Calculated properties

Crystal; System; Theory; Remark; Reaction energy with the products still adsorbed, referenced to the separated reactants [eV]
clean Ru(0001) surface; "reaction Ta(NtBu)(NMe2)3 → Ta(NtBu)(NMe2)2* + NMe2* (Ta(NtBu)(NMe2)3 = (tert-butylimido)tris(dimethylamido)tantalum) at a full inhibitor layer of (dimethylamino)trimethylsilane (bound by SiMe3(NMe2) → SiC5H14N* + ½ H2; 1.9 per nm²), less one molecule per cell,, simulation cell cross-section 1.57 nm²"; r2SCAN+rVV10; not checked against measurements; -2.27